monoclinic HfO2, H interstitial adjacent to C at the O position, charge +1, at a 3-fold site of O, C1 symmetry, local vibrational mode: the 2nd highest of 3, a bend or wag of H across its bond to C; HSE06 at r²SCAN's lattice; ω_harm 1380 cm^-1
bare Ru(0001), band of the rock of CH3 bonded to C (mixed with the C-C stretch of CH3 bonded to C; the lower in wavenumber of 2 such; one mode per cell) at the reacting site after the step EtSH → SEt* + H* (EtSH dissociates at a bond to H), 1.0 nm² cell; rev-vdW-DF2 (remark: such values missed their lab check in r2SCAN+rVV10; the product may have lower forms); harmonic vibrational wavenumber ν̃ 941 cm^-1